Simulation summary

Within DD-PBE0 on HSE06 geometries, a pair made of Sr replacing Zr and C replacing O in baddeleyite (ZrO2) (charge +1, spin 1/2, on the O site with 3 Zr at a mean 2.09 Å, about C1 symmetry, nucleus: Sr with 6 O at 2.31 to 2.44 Å and 1 C at 2.54 Å, part of the defect, 2.54 Å from the atom with the most spin) (remark: this charge is never the stable one; the isotropic part lacks core polarization) is found to have a strontium-87 Fermi-contact hyperfine coupling of 2.31 MHz and an axial part (A∥ − A_iso)/2 of the ⁸⁷Sr hyperfine interaction of -0.96 MHz.